Computed values

Mo bicrystal (bcc) with O interstitial at its asymmetric Σ27 (1 -4 1)/(-11 -4 5) boundary, 35.4°, site ranked 74 of 87 from the most stable by a learned potential, 0.79 solute atoms per nm² / RPBE (remark: not checked against measurements) / segregation energy from its most stable site in bulk Mo (negative if bound) -0.31 eV
HfSiO$_4$ (amorphous), one Ne atom, at one cell's bottleneck, in a ring of 2 Hf, 3 Si and 5 O atoms, centred 2.26 Å from the nearest atom of the undisturbed glass, closest contact Ne to O 2.47 Å, at the transition state / r2SCAN+rVV10 (remark: a learned potential made the glass; the top is approximate, as no saddle converged) / harmonic wavenumber of the guest with the glass held still (highest mode) 270 cm-1 / harmonic wavenumber of the guest with the glass held still (2nd highest mode) 210 cm-1
gaseous GeH(OH)3⁻, doublet, anion of: trihydroxygermane / ωB97X-D3(BJ) (remark: the ion is at best metastable) / lowest Hirshfeld spin population on one hydroxo ligand 0.03 / highest Hirshfeld spin population on one hydroxo ligand 0.19
La in place of Hf paired with a vacancy of O at the 180° domain wall on (100) in polar orthorhombic (Pca21) Hf0.5Zr0.5O2, with the tetragonal pattern reversed and the polar layers in register, cations ordered in planes that alternate along c, charge +1, defect at (0, 0, 0) and (-0.25, -0.25, -0.25) of the non-polar parent's cell, 3-fold O site, one defect per 51 Å² of wall / PBEsol on r2SCAN+rVV10 geometries (remark: not checked against measurements; the defect changes its form as the wall passes; uncorrected for its images' field, which can attract the wall) / size of its energy difference between the two domains 1.414 eV
S on Se's site in free-standing monolayer 1T-PtSe2 / HSE06 / most stable charge with Fermi level in mid gap 0.00 e / only stable charge 0.00 e
a-Al$_2$O$_3$ with an OH site density of 7.2 sites/nm², reaction Mo(CO)6 → Mo(CO)5* + CO at a full inhibitor layer of trichloro(propyl)silane (bound by Si(nPr)Cl3 + H* → SiC3H7Cl2* + HCl; 2.7 per nm²), less one molecule per cell,, 1.11 nm² cell / HSE06-D3(BJ)//r2SCAN+rVV10 (remark: not checked against measurements; one patch of a glass that a learned potential made; the separated products may be too high; the slab has a lower form) / reaction energy (from the separated reactants to the separated products) 0.31 eV
c-[CCCH(O)CHCH]* + O* → c-[CCCCH(O)CH]* + OH* on Ru(10-15) / RPBE//rev-vdW-DF2 (remark: not checked against measurements) / reaction energy (each species adsorbed separately) 0.44 eV
zinc-blende ZnSe, B substituting for Se, in the growth that favours it most, with chemical potentials relative to the elements of 0 eV for B and -1.7 eV for Se / r2SCAN with HSE06 band edges (remark: not checked against measurements) / formation energy with Fermi level at valence band top (charge +1) 3.56 eV / formation energy with Fermi level at valence band top (charge 0) 4.19 eV / formation energy with Fermi level at valence band top (charge -1) 5.27 eV / formation energy with Fermi level at valence band top (charge -2) 7.10 eV / formation energy with Fermi level in mid gap 4.06 eV
wurtzite GaN (P6$_3$mc, no. 186), B interstitial, charge +3, no free-carrier scattering, 1e20 defects/cm³ / r2SCAN + T-matrix and Boltzmann transport (remark: this method missed its lab check on dopants that give free carriers; the defect's scattering is probably a little low) / mean phonon-defect scattering rate (1 THz) 0.45 ns⁻¹ / mean phonon-defect scattering rate (1.5 THz) 4.2 ns⁻¹ / mean phonon-defect scattering rate (2 THz) 54 ns⁻¹ / mean phonon-defect scattering rate (3 THz) 110 ns⁻¹ / mean phonon-defect scattering rate (4 THz) 98 ns⁻¹ / mean phonon-defect scattering rate (6 THz) 120 ns⁻¹
zinc-blende AlAs (F-43m), Ag on Al's site / DD-RSH-CAM (remark: this charge state isn't settled) / distance from the Ag atom to its nearest neighbour, As (charge +1) 2.53 Å / displacement of the Ag atom from the lattice site (charge +1) 0.02 Å / distance from the Ag atom to its nearest neighbour, As (charge 0) 2.54 Å / displacement of the Ag atom from the lattice site (charge 0) 0.06 Å / distance from the Ag atom to its nearest neighbour, As (charge -2) 2.51 Å / displacement of the Ag atom from the lattice site (charge -2) 0.06 Å
a-SiO$_2$ with an OH site density of 4.1 sites/nm², isopropoxodimethylaluminium adsorbed on a full inhibitor layer of (dimethylamino)trimethylsilane (bound by SiMe3(NMe2) + H* → SiC3H9* + C2H7N; 2.8 per nm²), less one molecule per cell,, 1.45 nm² cell / transition-state theory on optB88-vdW//r2SCAN+rVV10 (remark: not checked against measurements; one patch of a glass that a learned potential made; the slab has a lower form; with estimated vibrations) / Arrhenius activation energy of molecular desorption (250 °C) 1.16 eV / log10 of the rate constant of molecular desorption in s⁻¹ (150 °C) 6.1 / log10 of the rate constant of molecular desorption in s⁻¹ (250 °C) 8.8 / log10 of the rate constant of molecular desorption in s⁻¹ (350 °C) 10.6
monoclinic HfO$_2$ (P2$_1$/c, no. 14), Te substituting for O, on the O site with 3 Hf neighbours at a mean 2.08 Å, net spin 1 μB at charge +1 and 0 μB at charge 0 / HSE06 (remark: it has rearranged away from the named sites; one charge is never the lowest (negative U)) / mass-weighted displacement ΔQ between the charge states (+1/0) 3.61 amu^½ Å / largest displacement of an atom between the charge states (+1/0) 0.20 Å
a-In–Ga–Zn–O with cation ratio In:Ga:Zn = 10:1:1, O atom (bonded to 3 In; 2.76 Å from the defect) at an O vacancy (charge +2; the missing O was bonded to 3 In and 1 Zn; nearest metals In at 2.5 Å, In at 2.5 Å, In at 2.6 Å, Zn at 2.7 Å and In at 3.3 Å) / LAK on r2SCAN geometries (remark: such values missed their lab check; a learned potential made the glass) / quadrupole coupling C_Q of ¹⁷O 4.96 MHz
O vacancy with added H near the interface of La-doped HfO2/SiO2 on Si(001), 0.2 Å into the amorphous HfO2 from interface 2, the first interface of SiO2 with HfO2 / HSE06 (remark: one site in one model; includes a wider rearrangement of the stack; a lower structure may be missing; not checked against measurements) / binding energy (positive if bound) relative to a free H atom (Fermi level at the CBM of Si) 2.30 eV
BN (F-43m), C on B's site, charge 0, spin 1/2, about C3v symmetry, nucleus: B with 4 N at 1.55 to 1.56 Å, 2.35 Å from the atom with the most spin, mean of 3 alike / HSE06 (remark: this charge is never the stable one) / quadrupole coupling eQVzz/h of ¹¹B 0.23 MHz / field-gradient asymmetry η 0.57 / net spin on the atom (in its Voronoi cell) 0.020 electrons / net s spin on the atom (in its PAW sphere) 0.003 electrons / net p spin on the atom (in its PAW sphere) 0.006 electrons
isolated neutral Sn–Bi diatomic system, lowest electronic state found, classical scattering by the repulsive part of the potential, Bi striking Sn at rest, by laboratory energy / scalar-relativistic r2SCAN (remark: not checked against measurements) / nuclear stopping cross section (at 276 eV) 764 eV Å² / nuclear stopping cross section (at 828 eV) 1520 eV Å² / nuclear stopping cross section (at 2760 eV) 2970 eV Å² / nuclear stopping cross section (at 8281 eV) 4960 eV Å²